PET-OMat-S (machine-learned potential) run on TiVN(11-20) slab (P3m1), t_film = 7.2 Å finished: surface energy γ = 2.7 J m-2
HSE06 hybrid DFT run on Ni2ZrGe2 (P4/nmm), aluminum replacing germanium (5-fold site), sublattice concentration 1/16 (remark: doubtful: it relaxed to a cell whose proportions differ from the given one's by over 8%) finished: density of states within about 0.4 eV of the Fermi energy = 0.341 states/eV per atom
r2SCAN meta-GGA run on Ti2TaRu6Al3 (P-3m1), neutral vacancy on the titanium sublattice, simulation box of 36 atoms finished: average displacement of first-nearest-neighbor atoms away from the defect site = -0.070 Å, maximum host-atom displacement = 0.150 Å
r2SCAN+SOC run on RuSn (Pm-3m) finished: volume per atom = 16 A^3/atom